Computed values

| Crystal | Symmetry | System | Functional | Remark | Result |
|---|---|---|---|---|---|
| gas-phase dissociative ionization e⁻ + SiCl3(NMe2) → SiCl3⁺ + NMe2 + 2 e⁻ | - | - | ωB97M-V//ωB97X-D3(BJ) | not checked against measurements | thermochemical threshold at 0 K 11.97 eV |
| a-In-Ga-Zn-O (In:Ga:Zn = 10:1:1) containing an O_i defect | - | at a site where it rests at charge 0 as a peroxide ion, with O bonded to Ga at 1.86 Å, In at 2.40 Å, and O bonded to Zn at 2.19 Å, In at 2.20 Å, In at 2.22 Å | HISS | a learned potential made the glass; not checked against measurements, and a related check on crystals missed; a single hole may be bound too weakly; one site in one model | E_c − ε(0/-1) 1.55 eV; E_c − ε(-1/-2) 1.13 eV; ε(0/-1) − E_v 1.62 eV; ε(-1/-2) − E_v 2.03 eV |
| baddeleyite (zirconia) | - | vacant zirconium site, net spin 0 μB at charge 0 and 1 μB at charge -1 | DD-r2SCAN | a lower electronic state was found; such values missed their lab check | reorganisation energy λ for q = 0, starting at the q = -1 equilibrium geometry 2.46 eV |
| OH-terminated SiO2(101) (α-cristobalite, single silanols, 4.9 OH nm⁻²) | - | etch step (*O)3SiCl + Cl2(g) → (*O)2SiCl2 + *OCl (Cl2 breaking the Si-O back bond), 1.63 nm² cell | r2SCAN+rVV10 | - | ZPE correction to the activation energy from the adsorbed state -0.02 eV; zero-point energy difference, transition state minus isolated reactants 0.00 eV; zero-point vibrational energy (ZPVE) correction to the pre-reaction adsorption energy 0.02 eV; change in zero-point energy from the separated reactants to the product 0.01 eV |
| a-HfO2 | - | one Ar atom, at one cell's bottleneck, in a ring of 4 Hf and 4 O atoms, centred 2.03 Å from the nearest atom of the undisturbed glass, closest contact Ar to O 2.41 Å | PBE0-D3(BJ) on r2SCAN+rVV10 geometries | not checked against measurements; a learned potential made the glass; bonds of the glass change; a lower path may be missing | overall permeation barrier along the optimal minimum-energy path (MEP) through the glass, referenced to the isolated gas species 4.24 eV; activation energy for diffusion, from the most stable site to the top of the easiest path through the glass 2.75 eV |
| B4 zinc oxide | - | nitrogen-nitrogen pair (N_O–N_O), charge -1, spin 1/2, about Cs symmetry, nucleus: Zn with 1 N at 1.94 Å and 3 O at 1.99 to 2.02 Å, 1.94 Å from the atom with the most spin, mean of 2 alike | DD-PBE0 on HSE06 geometries | - | C_Q(⁶⁷Zn) -16.6 MHz; local spin population from Voronoi analysis 0.019 electrons |
| amorphous InZnO_x (In/Zn = 1/2) | - | In atom (bonded to 5 O at 2.05 to 2.19 Å), defect-free, quenched sample 2 | HSE06 on r2SCAN geometries | such values missed their lab check, which had only other elements; a learned potential made the glass | ¹¹⁵In quadrupole coupling C_Q (eQV_zz/h) -75 MHz |
| monoclinic HfO2(001) on amorphous SiO2 | - | O atom (bonded to 1 Si at 1.59 Å and 1 Hf at 1.99 Å with an angle of 130°; bonded to the added Hf; 1.9 Å into the amorphous SiO2 from the interface) at interstitial Hf (charge +4; 1.4 Å into the amorphous SiO2 from the interface) in a stack | PBEsol ΔSCF on HSE06 geometries | atoms' shifts narrowly missed their lab check; one small model of the interface; includes a wider rearrangement of the stack; atoms move off their sites; includes this model's interface dipole | O 1s core-level shift relative to the mean binding energy inside the defect-free monoclinic HfO2 1.81 eV; initial-state O 1s binding-energy shift with respect to the mean peak position inside the monoclinic HfO2 without the defect 1.10 eV; final-state (screening) contribution to the O 1s binding-energy shift with respect to the mean peak position inside the monoclinic HfO2 without the defect 0.71 eV |
| one N atom replacing one O atom in a-InGaZnO4 cooled at a rate of 270 K ps⁻¹ | - | Fermi level at the conduction band minimum, against ½N2 and ½O2 | DD-PBE0 | a learned potential made the glass; not checked against measurements, and a related check on crystals missed | root-mean-square deviation of the formation energy from its site average, charge +1 0.48 eV; root-mean-square deviation of the formation energy from its site average, charge -1 0.34 eV |
| gas-phase reaction HfCp2Cl2 + SiH(NH2)3 → HfHCpCl2 + Si(NH2)3(cyclo[CHCHCHCHCH]) | - | second reactant: a molecular model of a hydride on nitride; surface modeled: silicon nitride | ωB97X-D3(BJ) | - | entropy change of the reaction at 298 K and 1 bar 34.4 J/(mol K); ZPE correction to ΔH_rxn -10.1 kJ mol⁻¹ |
| the reaction HCN* → CH* + N* on Si-terminated Mo3Si(110) | - | - | harmonic transition-state theory on RPBE//rev-vdW-DF2 | - | log10 of the forward rate constant in s⁻¹ at 200 °C 3.9; log10 of the forward rate constant in s⁻¹ at 300 °C 5.5; log10 of the forward rate constant in s⁻¹ at 400 °C 6.7; common logarithm of the rate constant of the back reaction in s⁻¹ per site, at 300 °C and unit coverages 4.5; reactive sticking coefficient at 300 °C (log10) -6.4 |
| the reaction TiCpCl2* → TiCl2* + (Cp)* on Si-terminated C54-TiSi2(111) | - | - | RPBE//rev-vdW-DF2 | the saddle is mainly another motion than the bond's breaking | reaction barrier measured from the adsorbed reactant 1.10 eV |
| amorphous GaZnO_x (Ga/Zn = 2/1) | - | O atom (of a hydroxyl; neighbours Ga at 1.94 Å (which has 5 O), Ga at 2.01 Å (5 O); H at 0.983 Å; 0.98 Å from the defect) at interstitial H (charge +1; as a hydroxyl; nearest metals Ga at 2.4 Å, Ga at 2.5 Å, Zn at 2.8 Å, Zn at 2.9 Å and Zn at 3.3 Å) | HSE06 ΔSCF on r2SCAN geometries | a learned potential made the glass; includes a lasting rearrangement of the glass; without the cell's charged background, about 0.2 eV higher per unit of positive charge | XPS chemical shift ΔE_b of the O 1s level relative to its mean in the defect-free film 1.17 eV |
| Si–O scission by OH⁻(aq) at the Si(OH)2-O linkage of the ring cluster Si(OH)2O(SiH2O) representing strained SiO2 | - | 3 further explicit waters, etchant at 1 mol/L, an alternative to the lowest path found, associative path | r2SCAN-D4/SMD//B3LYP-D4 | this method missed its lab check | Gibbs free energy barrier at 25 °C (largest rise from the reactants or any preceding minimum) 38.7 kJ mol⁻¹ |
| aqueous cleavage of the Si-Si bond of Si(BH3⁻)(SiH3)(OH)-SiH3 (a cluster model of silicon with boron) by F⁻ | - | 3 further explicit waters, etchant at 1 mol/L, direct path with no adduct | ωB97M-V/C-PCM//B3LYP-D4 | this method missed its lab check; continuum solvation is poor at so high a charge | Gibbs free energy barrier at 25 °C (largest rise from the reactants or any preceding minimum) 76.7 kJ mol⁻¹; log10 k (Eyring, per bond, k in s⁻¹, 25 °C, 1 M etchant) -0.7 |
| non-crystalline In–Ga–Zn oxide with [In]:[Ga]:[Zn] = 5:1:6 | - | O atom (bonded to 1 In, 1 Ga and 2 Zn; 2.42 Å from the defect) at an O vacancy (charge +2; the missing O was bonded to 2 In and 2 Zn; nearest metals Zn at 2.3 Å, In at 2.4 Å, Zn at 2.5 Å, In at 2.6 Å and Zn at 3.0 Å) | DFT-r2SCAN | not checked against measurements; a learned potential made the glass; without the cell's charged background, about 0.2 eV higher per unit of positive charge; with the core hole its sign may differ | initial-state chemical shift of the O 1s binding energy from its mean in the defect-free film 0.43 eV; ΔE_B(O 1s, initial state) with respect to the same site in the defect-free cell 0.43 eV |
| hexagonal tantalum nitride (TaN) | P-6m2 | vacancy-mediated silicon diffusion, on N's site, paired with a vacancy of N | optB86b-vdW on r2SCAN geometries | the same calculation in r2SCAN missed its lab check; may not be converged with the cell's size | diffusion activation energy at constant vacancy concentration 3.72 eV |
| wurtzite AlN with Zn on 25% of the cation sites and Ge on 25% of the cation sites | - | stress-free, one quasi-random Al24Zn12Ge12N48 cell, single domain | DFT-HSE06 | the same calculation in r2SCAN+rVV10 missed its lab check | piezoelectric coefficient d33 3.4 pm/V; piezoelectric coefficient d31 -1.6 pm/V; piezoelectric coefficient d15 -3.1 pm/V; d33,f (clamped film, along c) 2.58 pm/V |
| Σ49 (853)[-111] symmetric tilt grain boundary in fcc Ir | - | - | RPBE | not checked against measurements | work of separation per unit area 3.69 J/m² |
| a shorted capacitor of tetragonal (P4mm) PbTiO3 (001) between SrO-ended SrRuO3(001) electrodes | - | 17 cation planes thick, ending in TiO2, at -2% biaxial strain, cubic perovskite SrRuO3 strained to fit the film, abrupt single-domain model, planes counted from the interface that the polarization points away from | r2SCAN+rVV10 | not checked against measurements | layer-averaged cation Bader charge (cation layer 7) 2.30 e; layer-averaged cation Bader charge (cation layer 8) 1.44 e; layer-averaged cation Bader charge (cation layer 9) 2.30 e; layer-averaged cation Bader charge (cation layer 10) 1.44 e; layer-averaged cation Bader charge (cation layer 11) 2.30 e; layer-averaged cation Bader charge (cation layer 12) 1.44 e |
| F⁻-induced Si–Si bond breaking in water at a SiHF-Si edge position of the H-passivated Si10 cage mimicking Si(100) | - | 3 further explicit waters, etchant at 1 mol/L, associative path | r2SCAN-D4/SMD//B3LYP-D4 | this method missed its lab check | Gibbs energy change ΔG for forming the prereaction complex from the separated reactants at 25 °C 32.8 kJ mol⁻¹; free-energy difference at 25 °C (first intermediate, an adduct, minus separated reactants) 7.6 kJ mol⁻¹; free energy of intermediate 2, with the bond cleaved and a new group on the centre, relative to the isolated reactants at 25 °C 40.8 kJ mol⁻¹; free energy of the Si–O bond-forming transition state TS3 relative to the isolated reactants at 25 °C 50.1 kJ mol⁻¹; Gibbs free energy of intermediate 3 (bond cleaved, new group on the central atom) relative to the separated reactants at 25 °C 40.9 kJ mol⁻¹; Gibbs free energy change at 25 °C from the separated reactants to transition state 4 (H-transfer step) 37.7 kJ mol⁻¹ |
| bare Cu2O(111) | - | ordered monolayer of the thiol C11H25NS (R-SH → RS* + H*, R = 11-aminoundecyl, H* on a surface anion) | rev-vdW-DF2 | this kind of calculation missed its lab check; a non-stoichiometric surface may be more stable; at one density or more, the molecules pull a cation off the surface, and may etch it; at one density or more, includes a rearrangement of the surface | energetically most favourable coverage on a per-molecule basis, of 3.23 and 4.84 4.84 molecules/nm² |
| reaction Ru(CH2CHCHCH2)(CO)3(g) + 2 H2(g) → Ru(s) + 3/2 C2H4(g) + 3 CO(g) + CH4(g) | - | - | rev-vdW-DF2 | this method missed its lab check, putting depositions too far uphill | electronic reaction energy ΔE_r 1.53 eV; Gibbs free energy of reaction at 200 °C and 1 bar partial pressure of each gas -0.33 eV; Gibbs free energy of reaction at 300 °C and 1 bar partial pressure of each gas -0.73 eV; Gibbs free energy of reaction at 400 °C and 1 bar partial pressure of each gas -1.12 eV |
| gas-phase silylation reaction SiCl(CH3)3 + Si2H6 → CH3SiCl(CH3)SiH3 + SiH3CH3 | - | - | PW6B95-D3(BJ)//ωB97X-D3(BJ) | not checked against measurements | 298 K activation enthalpy for the singlet channel measured from the separated-reactant asymptote 310.4 kJ mol⁻¹ |